Calculated properties

Crystal & Symmetry & System & Method & Remark & Surface energy γ [J/m²] \\
\hline
NiV2S4 (010) surface & C2/m & 6.3 Å film & r2SCAN meta-GGA & - & 0.67 \\
Ni2Cu7 (10-10) surface & P-31m & 3.7 Å film & r2SCAN+SOC & - & 2.00 \\
WRh & Pmma & (100) surface, 13.2 Å film & DFT (PBEsol) & - & 2.79 \\
IrIn (100) surface & C2/m & 6.5 Å film & DFT-LDA & doubtful: it includes the strain energy of another functional's geometry & 1.43 \\
CaPtSi (001) surface & P213 & 9.5 Å film & r2SCAN meta-GGA & - & 1.38 \\
Y3Pt2AuZn3 (10-10) surface & P-62m & 18.9 Å film & OFR2 & doubtful: it includes the strain energy of another functional's geometry & 1.56 \\
BaRhPd2Ga4 (11-20) surface & R-3m & 6.4 Å film & HSE06 hybrid DFT & doubtful: it includes the strain energy of another functional's geometry & 0.91 \\
FeRhNi2 (100) surface & I4/mmm & 5.3 Å film & r2SCAN meta-GGA & - & 2.55 \\
SrScHfPt2 (100) surface & I-4m2 & 4.5 Å film & HSE06 hybrid DFT & doubtful: it includes the strain energy of another functional's geometry & 1.19 \\
Ti2VPd8 (001) surface & C2/m & 11.9 Å film & r2SCAN meta-GGA & doubtful: it includes the strain energy of another functional's geometry & 1.92 \\
NaGeP (11-20) surface & P63mc & 3.6 Å film & PET-OMAD-S (machine-learned potential) & - & 0.59 \\
Mg4AgGa5 (110) surface & P4/mmm & 8.4 Å film & r2SCAN meta-GGA & - & 0.74 \\